Calculated properties

| Formula | System | Theory | Remark | Enthalpy at 298 K relative to the separated reactants [kJ/mol] |
|---|---|---|---|---|
| encounter complex of RhCl(CO)₂ and Si₂H₆ en route to the oxidative-addition product Rh(SiH₃)₂Cl(CO)₂ in the gas phase | singlet | ωB97M-V//ωB97X-D3(BJ) | not checked against measurements | -91.9 |
| the product complex of the gas-phase reaction Si(OCH3)3(CH2CH2CH3) + Si(NH2)4 → Si(NH2)3(NHSi(OCH3)2(CH2CH2CH3)) + CH3OH | singlet; second reactant: a molecular model of an amino group; surface modeled: silicon nitride | PBE0-D3(BJ)//ωB97X-D3(BJ) | not checked against measurements | -10.3 |
| product complex of the gas-phase reaction HfCpCl3 + Si(NH2)4 → Hf(NH2)CpCl2 + SiCl(NH2)3 | singlet; second reactant: a molecular model of an amino group; surface modeled: silicon nitride | PBE0-D3(BJ)//ωB97X-D3(BJ) | not checked against measurements | -95.2 |
| encounter complex of MoI₄ and SiH₄ en route to the oxidative-addition product MoH(SiH₃)I₄ in the gas phase | triplet | r2SCAN-D4//ωB97X-D3(BJ) | not checked against measurements | -0.9 |
| reaction intermediate of RhCl(PF₃)₂ + SiH₄ → RhH(SiH₃)Cl(PF₃)₂ (oxidative addition, gas phase) | singlet, with both the old and the new bonds | PBE0-D3(BJ)//ωB97X-D3(BJ) | not checked against measurements | -83.8 |
| exit-channel complex of the gas-phase RhCl₃ + Si₂H₆ → Rh(SiH₃)Cl₂ + SiH₃Cl silylation | singlet | PBE0-D3(BJ)//ωB97X-D3(BJ) | not checked against measurements; a ground state's spin is unsure | -294.5 |
| product complex of the gas-phase reaction Ru(C2H5)Cp(CO)2 + Si(NH2)4 → Ru(NH2)Cp(CO)2 + Si(NH2)3(CH2CH3) | singlet; second reactant: a molecular model of an amino group; surface modeled: silicon nitride | PBE0-D3(BJ)//ωB97X-D3(BJ) | not checked against measurements | 60.1 |
| the reactant complex of the gas-phase abstraction Al(CH3CH(CH3)O)(CH3)2 + OH → Al(CH3CH(CH3)O)(CH2)(CH3) + H2O | doublet | PBE0-D3(BJ)//ωB97X-D3(BJ) | not checked against measurements | -212.8 |
| post-reaction complex of the gas-phase protolysis MoOF₄ + HI → MoOF₃I + HF | singlet | PW6B95-D3(BJ)//ωB97X-D3(BJ) | not checked against measurements | -9.3 |
| Ti(CH₃)₂Cl₂···Al(CH₃)₂Cl product complex formed by gas-phase ligand exchange between Ti(CH₃)Cl₃ and Al(CH₃)₃ | singlet | PW6B95-D3(BJ)//ωB97X-D3(BJ) | not checked against measurements | -73.0 |
| reactant complex of the gas-phase abstraction Pt(CH3)2(cod) + H → Pt(cyclo[CH2CH2CHCHCH2CHCHCH])(CH3)2 + H2 | doublet; cod: 1,5-cyclooctadiene | ωB97M-V//ωB97X-D3(BJ) | not checked against measurements | -92.7 |
| MoHF₄···AlH₂F product complex formed by gas-phase ligand exchange between MoF₅ and AlH₃ | doublet | ωB97M-V//ωB97X-D3(BJ) | not checked against measurements | -267.2 |
| the product complex of the gas-phase protolysis WCl5 + N2H4 → W(NH2NH)Cl4 + HCl | doublet | r2SCAN-D4//ωB97X-D3(BJ) | not checked against measurements; strong spin-orbit coupling is left out | -72.9 |
| the reactant complex of the gas-phase insertion TiF4 + SiF2 → Ti(SiF3)F3 | singlet | PBE0-D3(BJ)//ωB97X-D3(BJ) | not checked against measurements | -21.2 |
| product complex of the gas-phase ligand exchange Ni(CH2CHCH2)Cp + SiH2Cl2 → NiHCp + SiHCl2CH2CHCH2 | singlet | r2SCAN-D4//ωB97X-D3(BJ) | not checked against measurements | -45.0 |
| the reactant complex of the gas-phase reaction HfCpCl3 + Si(OH)(NH2)3 → Hf(OSi(NH2)3)Cl3 + CpH | singlet; second reactant: a molecular model of a silanol on nitride; surface modeled: silicon nitride | PW6B95-D3(BJ)//ωB97X-D3(BJ) | not checked against measurements | -108.9 |